* Al2O3 (R-3c), corundum-type structure, in tension along [10-1-1], other stresses relaxed: r2SCAN lateral strain ε_lat normal to the plane containing the load axis and [1̄21̄0] at 11.2% longitudinal tensile strain -1.8 %, lateral strain ε_lat normal to the plane containing the load axis and [1̄21̄0] at 12.5% longitudinal tensile strain -1.9 %
* alpha-quartz silicon(IV) oxide, Y incorporated on the Si sublattice, charge +1, spin 1, about C1 symmetry, nucleus: Si with 4 O at 1.60 to 1.66 Å, 1.66 Å from the atom with the most spin: PBEsol on HSE06 geometries (remark: a lower, rearranged state exists) spin density integrated over the atom's Voronoi cell 0.000 electrons
* ordered Hf₀.₅Zr₀.₅O₂ (Pc), O vacancy neighboring an O vacancy, polar orthorhombic phase, Hf and Zr in alternate (001) planes, charge -1, spin 1/2, on the O site with 2 Hf and 2 Zr at a mean 2.19 Å and the O site with 2 Hf and 2 Zr at a mean 2.19 Å, about C1 symmetry, nucleus: Hf with 6 O at 2.04 to 2.23 Å, 3.86 Å from the atom with the most spin: HSE06 (remark: this charge is never the stable one) spin density integrated over the atom's Voronoi cell 0.099 electrons, local s-channel spin population (PAW-sphere projection) 0.002 electrons, atomic p spin population ρ_p (PAW sphere) 0.003 electrons, d-orbital spin population in the atom's PAW sphere 0.050 electrons
* Si(100)-(2×1), with one H on each dimer atom, band of the Si-H stretch of SiH bonded to three Si (one mode per cell) at the reacting site after the step Si-H* + HfI4 → Si-HfI3* + HI, 1.2 nm² cell: rev-vdW-DF2 (remark: the product may have lower forms) average interatomic distance in the bonds that stretch 1.502 Å
* amorphous HfO2 with 6.7 OH per nm², reaction Hf(NMe2)4 → HfC8H24N4(H)* (in which the surface's O-H bond parts, with what it took from the surface in brackets; Hf(NMe2)4 = tetrakis(dimethylamido)hafnium) at a full inhibitor layer of aniline (bound by aniline + OH* → C6H6N* + H2O; 4.2 per nm²), less one molecule per cell,, 1.19 nm² cell: rev-vdW-DF2//r²SCAN+rVV10 (remark: not checked against measurements; one patch of a glass that a learned potential made) E(adsorbed products) − E(separated reactants) -1.05 eV
* amorphous Ga2O3, O atom (of those within 4 Å) whose 1s level changes most at an O vacancy (charge +2): r²SCAN with a full core hole (remark: such values missed their lab check; a learned potential made the glass; some sites aren't minima in HSE06; some sites include a lasting rearrangement of the glass) defect-induced shift of the O K-edge XANES centroid for the same atom (mean of 16 sites) -0.11 eV, O K-edge XANES centroid shift vs. the same atom without the defect (min of 16 sites) -0.51 eV, highest value over 16 sites of the oxygen K-edge X-ray absorption centroid shift, referenced to the same atom without the defect 0.55 eV, variability (1 SD) of the shift in the intensity-weighted mean energy of the O K-edge absorption across 16 sites 0.31 eV
* SrHfO₃ in the perovskite structure with 1 Al and 1 F substituting for Hf and O, respectively, per 8 f.u., lowest arrangement found, stress-free, space group P1: HSE06 on r²SCAN+rVV10 geometries (remark: not checked against measurements) calculated band gap E_g 5.65 eV
* solid palladium acetylacetonate (Pd(acac)2), molecular crystal, space group P21/c, 2 formula units per primitive cell: PBE0-D4//rev-vdW-DF2 (remark: the same calculation in rev-vdW-DF2 missed its lab check on differences between like compounds) static sublimation energy without vibrational contributions 119.9 kJ mol⁻¹, Δ_subH at 298 K 113.9 kJ mol⁻¹, change in D4 dispersion energy on sublimation (static, gas minus crystal) 126.6 kJ mol⁻¹
* pristine Mo(110), MoO2Cl2 adsorbed on a full inhibitor layer of benzenethiol (bound by PhSH → C6H5* + S* + ½ H2; 2.0 per nm²), less one molecule per cell,, 1.54 nm² cell, gas at 10 Pa: transition-state theory on rev-vdW-DF2//r²SCAN+rVV10 (remark: not checked against measurements; with estimated vibrations) log10(equilibrium coverage) of the molecularly adsorbed species at 400 °C, as a fraction of sites and with reactions neglected 0.0
* the gas-phase reaction HfCpCl3 + HOSiH2OSiH2OH → Hf(OSiH2OSiH2OH)CpCl2 + HCl, second reactant: a molecular model of a pair of neighbouring silanols; surface modeled: silica: PBE0-D3(BJ)//ωB97X-D3(BJ) (remark: not checked against measurements; the saddle lies below the separated products; a proton relay through the neighboring OH wasn't searched, and can be far lower; another of the model's groups binds in the highest saddle, which may lie too low) activation enthalpy ΔH‡ at 298 K for the singlet pathway from isolated reactants -32.4 kJ mol⁻¹
* GaSb (gallium(III) antimonide) (F4̄3m), (111) intrinsic stacking fault, with 2×10²⁰ free electrons per cm³: PBEsol on r²SCAN geometries (remark: not checked against measurements) planar fault energy 46.5 mJ/m²
* silicon dangling bond with three oxygen back bonds near the interface between SiO₂ and Si(001) (model 4), 3.3 Å into the amorphous SiO2 from interface 1, total charge 0, reaction: Si• + H2 → Si-H + H: HSE06 (remark: one path at one site in one model; the products have a lower arrangement; this method missed its lab check) energy of the transition state relative to the final state 0.25 eV, reaction energy (negative = exothermic) 0.26 eV
* Rh₃YSi₂ (Imma), r2SCAN structure, axes c < a < b: r²SCAN + spin-orbit coupling + Boltzmann transport with a constant relaxation time (remark: the same calculation in r2SCAN missed its lab check on Hall coefficients for a constant mean free path; a component's sign depends on the scattering that is assumed; so anisotropic that a polycrystal's value can lie far from the mean) ordinary Hall coefficient for B ∥ a and ω_cτ ≪ 1 at 295 K (R_H < 0 for electrons) 12.1 ×10⁻¹⁰ m³/C, low-field ordinary Hall constant at 295 K for a field applied along the b direction (positive if hole-like) 26.6 ×10⁻¹⁰ m³/C, initial slope dρ_H/dB of the ordinary Hall resistivity at 295 K for B ∥ c (negative if electron-like) 32.7 ×10⁻¹⁰ m³/C, 295 K ordinary Hall coeff. (low field, avg. over directions, − for electrons, + for holes) 23.8 ×10⁻¹⁰ m³/C
* amorphous Si₃N₄ surface with 4.3 NH₂ nm⁻² and 4.3 NH nm⁻², (ethylcyclopentadienyl)(pyrrolyl)ruthenium adsorbed on a full inhibitor layer of acetylacetone (enol) (bound by Hacac + NH2* → C5H7O2* + NH3; 3.4 per nm²), 1.16 nm² cell: transition-state theory on rev-vdW-DF2//r²SCAN+rVV10 (remark: not checked against measurements; one patch of a glass that a learned potential made; the slab has a lower form; with estimated vibrations) Arrhenius desorption activation energy of the intact molecule at 250 °C 0.53 eV, lg(k_des/s⁻¹), molecular desorption, T = 150 °C 11.6, lg(k_des/s⁻¹), molecular desorption, T = 250 °C 12.9
* ZrAl₃ (zirconium trialuminide) (I4/mmm), (103) surface, outer planes as cut: Al/Al/Al/Al at depths of 0.0/0.4/0.8/1.2 Å, number 2 by rising energy of 2 such terminations, which differ deeper down, axes: 4.0 × 4.0 × 17.3 Å: optB88-vdW//rev-vdW-DF2 (remark: not checked against measurements) surface energy (at mid-range chemical potentials) 1.51 J/m^2
* CH₃C* dissociation into CH₃* and C* on the Ni/Si-terminated NiSi(111) surface: RPBE//rev-vdW-DF2 (remark: not checked against measurements; the surface itself rearranges) ΔE_rxn (species adsorbed separately) -0.07 eV
* InCl3 adsorbed on fluorinated bixbyite In2O3(111), with 10.1 F per nm², coverage 0.56 per nm², intact: RPBE-D3//r²SCAN+rVV10 (remark: not checked against measurements; one of several forms of this termination; counts from the monomer, though the vapour can be largely dimers; a bond of the surface opens) E_ad (negative values indicate attraction to the surface) -1.41 eV
* reaction Rh(CH2CHCH2)(CO)2(g) + 17/2 O3(g) → Rh(s) + 5 CO2(g) + 2 H2(g) + 17/2 O2(g) + 1/2 H2O(g): CCSD(T) with measured sublimation enthalpies ΔH(298 K) of reaction -32.21 eV
* bare Ru(0001), reaction MoOF4 → MoF4* + O*, 1.01 nm² cell, gas at 10 Pa: transition-state theory on r²SCAN+rVV10 (remark: this method missed its lab check on sticking probabilities; a lower path may exist; a structure isn't fully relaxed; an unconfirmed saddle; its electronic state is in doubt; the adsorbed molecule has a nearly broken bond; the product can fall back, so it assumes a further step that takes 1 s; with estimated vibrations) common logarithm of the net per-site reaction rate in s⁻¹ at 150 °C, competition from other reactions ignored -2.0, common logarithm of the net per-site reaction rate in s⁻¹ at 250 °C, competition from other reactions ignored -1.5, common logarithm of the net per-site reaction rate in s⁻¹ at 350 °C, competition from other reactions ignored -1.2, common logarithm of the net per-site reaction rate in s⁻¹ at 450 °C, competition from other reactions ignored -0.9
* CCCCC* dissociation into CCCC* and C* on the Al/Ir-terminated IrAl(110) surface: rev-vdW-DF2 (remark: not checked against measurements) ΔE_rxn (species adsorbed separately) 0.40 eV
* a-InGaZnO₄ (cooling rate 3 K/ps), Zn atom (neighbours O at 1.95, 2.01, 2.06, 2.09 and 2.13 Å; nearest metal Ga at 2.97 Å; 4.4 Å from the defect) at interstitial H (charge 0; as H on metal; nearest metals Zn at 1.7 Å, Ga at 2.1 Å, Zn at 2.8 Å, Ga at 3.2 Å and In at 3.4 Å): HSE06 on r²SCAN geometries (remark: a learned potential made the glass; the isotropic part lacks core polarization; this form is never the stable one in HSE06) ⁶⁷Zn isotropic hyperfine parameter A_iso -1.2 MHz, ⁶⁷Zn hyperfine principal value (smallest in magnitude) 0.1 MHz, intermediate-magnitude principal value of the ⁶⁷Zn hyperfine tensor -1.7 MHz, ⁶⁷Zn hyperfine principal value (largest in magnitude) -1.9 MHz
* monoclinic (P21/c) HfO2 with Mg on 3.12% of the cation sites and compensating vacancies on 1.56% of the O sites, clamped to the polar phase's (111) plane at -1% biaxial strain, in its own lowest orientation, one quasi-random Hf31MgO63 cell: HSE06 on r²SCAN+rVV10 geometries (remark: not checked against measurements; the monoclinic phase is strongly distorted) total energy relative to the ferroelectric orthorhombic (Pca2_1) film -4.0 meV per formula unit
* hexagonal MoSe₂ (2H, P63/mmc) with 6.25% As occupancy of the Se site (2.0×10²¹ As atoms/cm³), bulk layered crystal, periodic array of neutral dopants, at the undoped r2SCAN+rVV10 lattice, no spin-orbit coupling: TASK on r²SCAN+rVV10 geometries (remark: not checked against measurements; the sampled k-points may miss some valleys) distance of E_F below the VB edge (undoped host, equal number of holes, jellium countercharge) 0.479 eV
* gaseous CF2CFCFCF: ωB97M-V//ωB97X-D3(BJ) (remark: not checked against measurements) AIE (cation rearranges) 6.97 eV